Calculated properties

| formula | symmetry | system | method | remark | result | experimental value |
|---|---|---|---|---|---|---|
| CoPd3 | P4/mmm, #123 | ε_biax = +2% in the (001) plane | PBEsol+DMFT | - | theoretical bandgap 0.00 eV | - |
| Ta2TiN3 | P63/mmc, #194 | - | PBEsol+DMFT | - | largest screened d-shell local moment in the paramagnetic phase 0.177 Bohr magnetons; maximum instantaneous local moment of a d shell 1.427 Bohr magnetons; effective mass enhancement 1.118 | - |
| SrAuO2 | C2/m, #12 | - | DFT (r2SCAN) | - | V/N 15.9 Å³ per atom | - |
| Co2Al3 | I4/mmm, #139 | - | PBEsol+DMFT | - | theoretical bandgap 0.00 eV | - |
| nickel metasilicate | R-3, #148 | uniaxial [0001] strain of -1.5% | DD-RSH-CAM | - | theoretical bandgap 7.84 eV | - |
| Sr2TlTaO6 | Fm-3m, #225 | - | hybrid DFT (HSE06) | - | incompressibility 155 GPa | - |
| hexagonal molybdenum ditelluride | - | - | r2SCAN+rVV10 | - | a 3.546 angstrom; c lattice constant 14.21 angstrom; calculated density 7.539 g cm⁻³; nearest-neighbor distance averaged over all atoms 2.724 angstrom; shortest Te nearest-neighbour distance 2.724 angstrom; maximum distance from Te to its first-shell neighbors 2.724 angstrom | a = 3.52, c = 13.97 Å (hexagonal), density 7780 kg/m³ |
| IrSnTe | P21/c, #14 | cell parameters taken from IrSnSe | SevenNet-0+D3(BJ) (machine-learned potential) | without LO-TO splitting | maximum zone-center phonon frequency (no LO-TO splitting) 249 1/cm | - |
| Sr2Sc2O5 | C2/m | at 5 GPa | DFT (PBEsol) | - | V/N 13.3 Å³ per atom | - |
| Pb4HgSe2Te3 | R3m, #160 | - | DFT (PBEsol) | without LO-TO splitting | maximum zone-center phonon frequency (no LO-TO splitting) 132 1/cm | - |
| LaPt3Zn2 | P6/mmm | - | SevenNet-0 (machine-learned potential) | - | C44 28.85 GPa; ν (Hill average) 0.390; longitudinal sound speed in the polycrystalline material 3.973 km/s; vt (polycrystal) 1.685 km/s; Debye temperature ΘD from the average sound velocity 214.5 K | - |
| Cu2SiO3 | Cmc21, #36 | (100) plane strained biaxially by +1.6%, remaining dimensions unchanged | r2SCAN+D3(BJ) | without LO-TO splitting | maximum zone-center phonon frequency (no LO-TO splitting) 1113 1/cm | - |